Simulation summary

the free ion's multiplets gives rhombohedral NaEu(CO3)2 [R-3, No. 148] a μ_eff (free f ion, 300 K) of 3.1 μ_B. the free ion's multiplets predicts that orthorhombic YbSbO4 [Cmmm, No. 65] has a μ_eff (free f ion, 300 K) of 4.5 μ_B. the free ion's multiplets gives tetragonal SmGaGe [I4_1md, No. 109] a μ_eff (free f ion, 300 K) of 1.6 μ_B. the free ion's multiplets gives EuSb2O4Cl [P4/mmm] a μ_eff (free f ion, 300 K) of 3.1 μ_B. the free ion's multiplets predicts that Sm2CuIn3 [Pmm2] has a μ_eff (free f ion, 300 K) of 1.6 μ_B. the free ion's multiplets predicts that orthorhombic Ba2EuO3 [Cmcm, No. 63] has a μ_eff (free f ion, 300 K) of 7.9 μ_B. the free ion's multiplets predicts that orthorhombic UCoSi2 [Cmcm, No. 63] has a μ_eff (free f ion, 300 K) of 3.7 μ_B. the free ion's multiplets gives orthorhombic EuAcO3 [Pnma, No. 62] a μ_eff (free f ion, 300 K) of 3.1 μ_B.